Calculated properties

- a-InGaZnO4 cooled at a rate of 3 × 10¹² K/s, In atom (bonded to 6 O at 2.05 to 2.43 Å) (the higher in coupling of 2 such), quenched structure 4, no defects: r2SCAN with semicore states (remark: such values missed their lab check, which had only other elements; a learned potential made the glass) quadrupole coupling constant C_Q of ¹¹⁵In 325 MHz